[DFT (PBEsol)] Pd3 W1 [Pm-3m, no. 221]: bulk modulus B = 249 GPa
[DFT (PBEsol)] ScPtAu7 [Imm2]: bulk modulus B = 171 GPa
[MACE-MPA-0 (machine-learned potential)] Fe1 Mn2 Pt3 [P3m1, no. 156] (remark: not the ground state): bulk modulus B = 147 GPa
[HSE06 hybrid DFT] Ir2 Ru1 Si2 [P-3m1, no. 164]: bulk modulus B = 264 GPa
[SevenNet-0 (machine-learned potential)] Fe1 H6 Na1 Rb2 [P-3m1, no. 164]: bulk modulus B = 14 GPa
[r2SCAN+D3(BJ)] Nb2 S8 Ta1 W1 [P3m1, no. 156]: bulk modulus B = 57 GPa
[r2SCAN meta-GGA] Ni2 Sb1 Zr1 [P6_3/mmc, no. 194]: bulk modulus B = 159 GPa
[PET-OMat-S (machine-learned potential)] Si1 Ti1 Zr1 [I4/mmm, no. 139]: bulk modulus B = 125 GPa
[PET-OMat-S (machine-learned potential)] TaCo [R-3m] (remark: doubtful: the cell is unstable against strain in DFT): bulk modulus B = 178 GPa
[PET-OMat-S (machine-learned potential)] Mo1 Si1 V1 [Pnma, no. 62]: bulk modulus B = 197 GPa
[PET-OMAD-S (machine-learned potential)] Al3 Ir4 Mg1 Rh4 Zn4 [P-42m, no. 111]: bulk modulus B = 197 GPa
[Stillinger-Weber (force field)] Cd2Zn6S5Te3 [P3m1]: bulk modulus B = 90 GPa